Crystal; Symmetry; Theory; Result
Rb2MgV3F12; C2/m; r²SCAN+U; "average Rb Bader charge 0.94 e; average Mg Bader charge 1.80 e; average V Bader charge 1.98 e; average F Bader charge -0.80 e"
PuFeC2; P4/nmm; r2SCAN; "average Pu Bader charge 1.62 e; average Fe Bader charge 0.53 e; average C Bader charge -1.07 e"
skutterudite Sn3Ir2Te3; R-3; r²SCAN+rVV10; "average Sn Bader charge 0.75 e; average Ir Bader charge -0.81 e; average Te Bader charge -0.21 e"
La2(CN2)NBr; Cmmm; r2SCAN; "average La Bader charge 1.97 e; average C Bader charge 1.76 e; average N Bader charge -1.65 e; average Br Bader charge -0.76 e"
ZrPt2Ag; P4/mmm; r2SCAN; "average Zr Bader charge 1.92 e; average Pt Bader charge -0.98 e; average Ag Bader charge 0.04 e"
NbNiRhCu; I-4m2; r2SCAN; "average Nb Bader charge 1.33 e; average Ni Bader charge -0.33 e; average Rh Bader charge -0.83 e; average Cu Bader charge -0.18 e"
BaCaTc2O8; P-3m1; r2SCAN; "average Ba Bader charge 1.69 e; average Ca Bader charge 1.66 e; average Tc Bader charge 2.39 e; average O Bader charge -1.02 e"
CsPd2F5; Imma; r2SCAN; "average Cs Bader charge 0.94 e; average Pd Bader charge 1.21 e; average F Bader charge -0.67 e"
Ag2HgGeTe2Se2; C2; r²SCAN+rVV10; "average Ag Bader charge 0.23 e; average Hg Bader charge 0.29 e; average Ge Bader charge 0.74 e; average Te Bader charge -0.19 e; average Se Bader charge -0.56 e"
Ti6GeSb2; P-62m; r2SCAN; "average Ti Bader charge 1.01 e; average Ge Bader charge -2.28 e; average Sb Bader charge -1.89 e"
SrRuO3; P2_1/m; r2SCAN; "average Sr Bader charge 1.61 e; average Ru Bader charge 1.74 e; average O Bader charge -1.12 e"
Ba2ScInSe5; Cmc2_1; r²SCAN+rVV10; "average Ba Bader charge 1.45 e; average Sc Bader charge 1.81 e; average In Bader charge 1.10 e; average Se Bader charge -1.16 e"
BaGa2Ge2; Cmcm; r2SCAN; "average Ba Bader charge 1.31 e; average Ga Bader charge -0.03 e; average Ge Bader charge -0.62 e"
Li2Cd2O3; C2/m; r2SCAN; "average Li Bader charge 0.88 e; average Cd Bader charge 1.18 e; average O Bader charge -1.37 e"
YSbO4; C2/c; r2SCAN; "average Y Bader charge 2.30 e; average Sb Bader charge 3.02 e; average O Bader charge -1.33 e"
C12H14Br2N2O4Zn; P-1; r²SCAN+rVV10; "average N Bader charge -0.78 e; average H Bader charge 0.10 e; average Zn Bader charge 1.15 e; average C Bader charge 0.33 e; average O Bader charge -0.93 e; average Br Bader charge -0.62 e"
La3RuGa3Ge2; P-62m; r2SCAN; "average La Bader charge 1.39 e; average Ru Bader charge -1.05 e; average Ga Bader charge -0.15 e; average Ge Bader charge -1.35 e"
Cr2Sb3; C2/m; r2SCAN; "average Cr Bader charge 0.70 e; average Sb Bader charge -0.47 e"
Ti3Fe3Ge2Si; P-62m; r2SCAN; "average Ti Bader charge 1.37 e; average Fe Bader charge -0.26 e; average Ge Bader charge -1.32 e; average Si Bader charge -0.70 e"
simple hexagonal graphite (C); -; r²SCAN+rVV10; average C Bader charge 0.00 e
CaCo12B6; R-3m; r2SCAN; "average Ca Bader charge 1.44 e; average Co Bader charge 0.07 e; average B Bader charge -0.37 e"
La2Co5Zn5; Pmmm; r2SCAN; "average La Bader charge 1.39 e; average Co Bader charge -0.32 e; average Zn Bader charge -0.24 e"
ordered GeTe0.5Se0.5; Pm; r²SCAN+rVV10; "average Ge Bader charge 0.54 e; average Te Bader charge -0.39 e; average Se Bader charge -0.68 e"
NaSrFe2Cl8; C2/m; r²SCAN+U+rVV10; "average Na Bader charge 0.89 e; average Sr Bader charge 1.65 e; average Fe Bader charge 1.51 e; average Cl Bader charge -0.69 e"